Computed values

Within DFT-r2SCAN, amorphous GeSbSe (atomic ratio Ge:Sb:Se = 30:16:54) (remark: a learned potential made the glass) is found to have a low-frequency dielectric constant of 19.3. amorphous Ta12Y11.3Hf10O66.8 was studied in DFT-r2SCAN (remark: a learned potential made the glass), where its low-frequency dielectric constant equals 17.6. amorphous Zr24.8Hf6.2Al4.6Si3.1O33.7N27.6 was studied in DFT-r2SCAN (remark: a learned potential made the glass), where its low-frequency dielectric constant equals 24.8. Within DFT-r2SCAN, amorphous Si22.1Al10.6Y5.7B2.5O32.5N26.6 (remark: a learned potential made the glass) is found to have a low-frequency dielectric constant of 9.56.